Simulation summary

Eliashberg theory (on r²SCAN's linear response, with PBEsol's spin-orbit correction) predicts that HfTiN2 (R-3m, #166) (spin-orbit: if heavy) has an isotropic Eliashberg Tc (r2SCAN, SOC-corrected where applicable) of 10.6 K, an anisotropic Migdal–Eliashberg critical temperature Tc (r²SCAN, SOC-corrected where applicable) of 11.4 K, a r2SCAN electron-phonon coupling constant λ including any spin-orbit correction of 0.80, a logarithmic average phonon frequency ω_log in r2SCAN, including any spin-orbit correction of 26.8 meV, a γ (r2SCAN, with SOC correction if any) of 6.57 mJ/(mol K²) and a clean-limit London penetration depth (r2SCAN, with any spin-orbit correction) of 38 nm.
isotropic Eliashberg theory in r²SCAN gives ZrTi3N3 (Cm, #8) (spin-orbit: if heavy) an isotropic Eliashberg Tc (r2SCAN, SOC-corrected where applicable) of 1.6 K.